| crystal | symmetry | system | method | frequency ω at which the normalized cumulative κL reaches 50% [cm⁻¹] | frequency ω at which the normalized cumulative κL reaches 90% [cm⁻¹] |
|---|---|---|---|---|---|
| BaGd₂O₄ | Pnma | evaluated at temperature T = 600 K | r²SCAN | 54 | 131 |